Computed values

[PET-OMAD-S (machine-learned potential)] KSrCO3F (space group #187), -1% biaxial strain in the (0001) plane: E_strained − E_unstrained = 1.201 meV/atom, mean in-plane stress σ∥ (positive = tensile) = -1.250 GPa
[LDA+SOC] PdTl6 (space group #123), on the lattice of PdIn6: calculated bandgap = 0.00 eV
[WC] Pd3NiAu2 (space group #123), spins ferromagnetic: density of states N(E) averaged over approximately EF ± 0.4 eV = 1.005 states/eV per atom, spin polarization around the Fermi energy = -35.26 %, max. atomic spin moment ms = 0.864 Bohr magnetons
[LDA] Ta2Ir (space group #139), +1% uniaxial strain along [001]: density of states N(E) averaged over approximately EF ± 0.2 eV = 0.934 states/eV per atom, avg. Fermi velocity vF = 3.838 10⁵ m/s
[r²SCAN] YSc3AlN5 (space group Imm2): onset energy of strong light absorption (abs. coeff. 10/μm) = 2.022 eV, reflectance at 589 nm = 30.02 %, n at 589 nm = 3.324, imaginary refractive index (589 nm) = 0.550, n at 193 nm = 2.489, imaginary refractive index (193 nm) = 1.373
[r²SCAN] Sb2RuFeO6 (space group Cm), -4.5% uniaxial strain along [100]: average volume per atom = 13.1 A^3/atom
[PBEsol] Co2Cu3Ni3 (space group Pm): net spin moment = 0.58 Bohr magnetons per atom
[optB86b-vdW] PbGeAs2 (space group #122) (remark: doubtful: it includes the strain energy of another functional's geometry): formation energy = 0.12 eV per atom